transition-state theory on r²SCAN+rVV10 gives one triplet O2 molecule in amorphous-phase TiO$_{2}$ (at one cell's bottleneck, in a ring of 5 Ti and 5 O atoms, centred 1.63 Å from the nearest atom of the undisturbed glass, closest contact O to O 2.26 Å) (remark: not checked against measurements; a learned potential made the glass; bonds of the glass change; the search can miss sites where the gas takes an electron or reacts; uncertain by an order of magnitude or more; a real film may be far more permeable) a log10 of the permeability in mol/(m s Pa) (that cell's, dilute gas, 25 °C) of -59.1, a log10 of the permeability in mol/(m s Pa) (that cell's, dilute gas, 200 °C) of -43.1 and a log10 of the permeability in mol/(m s Pa) (that cell's, dilute gas, 400 °C) of -34.9.